r²SCAN+rVV10 predicts that SrEuN in R3m has a D_calc of 5.24 g/cc, a formation energy ΔEcp relative to the most competing phases of 34 meV per atom, an atomization energy per atom of 3.88 eV per atom and a DOS(EF) of 1.01 per eV per atom.
r²SCAN+rVV10 gives KCdBi in P4/nmm a D_calc of 6.05 g/cc, a formation energy ΔEcp relative to the most competing phases of 6 meV per atom, an atomization energy per atom of 2.02 eV per atom and a DOS(EF) of 0.07 per eV per atom.
r²SCAN gives LiSbO3 in R-3 a D_calc of 5.17 g/cc, a formation energy ΔEcp relative to the most competing phases of 29 meV per atom and an atomization energy per atom of 4.32 eV per atom.
r²SCAN gives Ca3SnS5 in C2/m a D_calc of 2.92 g/cc, a formation energy ΔEcp relative to the most competing phases of 69 meV per atom and an atomization energy per atom of 4.43 eV per atom.
optB86b-vdW predicts that KYF4 in I41/amd has a D_calc of 3.76 g/cc. Measurements on KYF4 (trigonal, P31) find a density of 3.49 g/cm³ (300 K).
r²SCAN predicts that Lu2NiSb4 in P-4m2 has a D_calc of 8.89 g/cc, a formation energy ΔEcp relative to the most competing phases of 59 meV per atom, an atomization energy per atom of 4.07 eV per atom and a DOS(EF) of 0.41 per eV per atom.
GGA-PBE gives MgP2O6 in I4122 a D_calc of 1.16 g/cc and an atomization energy per atom of 5.32 eV per atom. As measured, MgP2O6 (amorphous) has a density of 2.43 g/cm³ (melt-quenched glass).
GGA-PBE predicts that PdPb5Bi4 in I4/m has a D_calc of 10.41 g/cc, a formation energy ΔEcp relative to the most competing phases of 28 meV per atom, an atomization energy per atom of 2.90 eV per atom and a DOS(EF) of 0.65 per eV per atom.
GGA-PBE predicts that Cs2Se in Fm-3m has a D_calc of 3.72 g/cc, a formation energy ΔEcp relative to the most competing phases of -176 meV per atom and an atomization energy per atom of 2.43 eV per atom. Experimentally, Cs2Se (phase not stated) has a density of 4.39 g/cm³ (pycnometric) and a cohesive energy of 2.85 eV per atom (heats of formation).
GGA-PBE gives VFeB3 in Cmcm a D_calc of 5.87 g/cc, a formation energy ΔEcp relative to the most competing phases of -20 meV per atom, an atomization energy per atom of 6.43 eV per atom and a DOS(EF) of 0.48 per eV per atom.
GGA-PBE predicts that CaHf2N2Se2 in R-3m has a D_calc of 7.82 g/cc and an atomization energy per atom of 6.00 eV per atom.
r²SCAN+U gives CoFe2F6 in C2/m a D_calc of 4.45 g/cc and a formation energy ΔEcp relative to the most competing phases of 52 meV per atom.
r²SCAN gives cubic Laves phase TiBe2 a D_calc of 3.29 g/cc, a formation energy ΔEcp relative to the most competing phases of -38 meV per atom, an atomization energy per atom of 4.35 eV per atom and a DOS(EF) of 0.34 per eV per atom. In experiments on it, the density is 3.23 g/cm³.
r²SCAN predicts that RhSi3P3 in R3m has a D_calc of 3.91 g/cc, a formation energy ΔEcp relative to the most competing phases of 101 meV per atom and an atomization energy per atom of 4.62 eV per atom.
r²SCAN predicts that Co3Ni7Si2 in P-3m1 has a D_calc of 8.47 g/cc, a formation energy ΔEcp relative to the most competing phases of 87 meV per atom, an atomization energy per atom of 4.89 eV per atom and a DOS(EF) of 0.73 per eV per atom.
GGA-PBE gives Ti3Al2B4N3 in P-3m1 a D_calc of 4.48 g/cc, a formation energy ΔEcp relative to the most competing phases of 115 meV per atom, an atomization energy per atom of 6.46 eV per atom and a DOS(EF) of 0.12 per eV per atom.
r²SCAN+rVV10 predicts that Tl3WO3F3 in P21 has a D_calc of 8.43 g/cc, a formation energy ΔEcp relative to the most competing phases of -28 meV per atom and an atomization energy per atom of 4.76 eV per atom.
r²SCAN+U predicts that NaOsMoO6 in P3 has a D_calc of 5.76 g/cc and a formation energy ΔEcp relative to the most competing phases of 120 meV per atom.
r²SCAN gives CsAgCrTe2 in Cccm a D_calc of 5.60 g/cc, a formation energy ΔEcp relative to the most competing phases of 25 meV per atom and an atomization energy per atom of 2.94 eV per atom.
r²SCAN+U+rVV10 predicts that Fe2OF4·4H2O in Immm has a D_calc of 2.38 g/cc and a formation energy ΔEcp relative to the most competing phases of 44 meV per atom.
r²SCAN predicts that NaRh2O3(OH) in P21/m (no spin) has a D_calc of 6.10 g/cc and an atomization energy per atom of 4.37 eV per atom.
r²SCAN+rVV10 predicts that Bi2Ge5S8 in Cm has a D_calc of 5.10 g/cc, a formation energy ΔEcp relative to the most competing phases of 85 meV per atom and an atomization energy per atom of 3.60 eV per atom.
GGA-PBE predicts that Na4WO5 in P-1 has a D_calc of 4.77 g/cc, a formation energy ΔEcp relative to the most competing phases of -96 meV per atom and an atomization energy per atom of 4.81 eV per atom.
r²SCAN gives EuWO4Cl in P-1 a D_calc of 5.62 g/cc and an atomization energy per atom of 5.85 eV per atom.
r²SCAN predicts that BaPd2Zn in R-3m has a D_calc of 8.46 g/cc, a formation energy ΔEcp relative to the most competing phases of 33 meV per atom, an atomization energy per atom of 3.53 eV per atom and a DOS(EF) of 0.35 per eV per atom.
r²SCAN gives LuW5B4 in Pmmm a D_calc of 15.68 g/cc, a formation energy ΔEcp relative to the most competing phases of 17 meV per atom, an atomization energy per atom of 7.27 eV per atom and a DOS(EF) of 0.26 per eV per atom.
r²SCAN gives U4BC3 in C2/m a D_calc of 14.55 g/cc, an atomization energy per atom of 6.71 eV per atom and a DOS(EF) of 0.984 per eV per atom.
r²SCAN+rVV10 gives RbAuBr3Cl in P21 a D_calc of 4.95 g/cc, a formation energy ΔEcp relative to the most competing phases of -7 meV per atom and an atomization energy per atom of 2.68 eV per atom. As measured, RbAuBr3Cl (phase not stated) has a density of 4.7 g/cm³ (pycnometry).
r²SCAN+U+rVV10 gives vacancy-ordered double perovskite Cs2WCl6 a D_calc of 4.14 g/cc and a formation energy ΔEcp relative to the most competing phases of -76 meV per atom.
r²SCAN+U gives ScVO4 in Cmcm a D_calc of 3.40 g/cc and a formation energy ΔEcp relative to the most competing phases of 12 meV per atom. When ScVO4 (I41/amd) is measured, the density is 3600 kg/m³.
r²SCAN gives RhPdAl2 in Fm-3m a D_calc of 7.96 g/cc, a formation energy ΔEcp relative to the most competing phases of 72 meV per atom, an atomization energy per atom of 5.16 eV per atom and a DOS(EF) of 0.52 per eV per atom.
r²SCAN predicts that U3SbO4 in P4/mmm has a D_calc of 10.80 g/cc, an atomization energy per atom of 6.76 eV per atom and a DOS(EF) of 0.45 per eV per atom.